DFT results

* a-Sb50Se50: r2SCAN with HSE06's shift (remark: a learned potential made the glass; this method failed a lab check: Tauc gap, between like materials) calculated optical gap E_opt from Tauc extrapolation 0.908 eV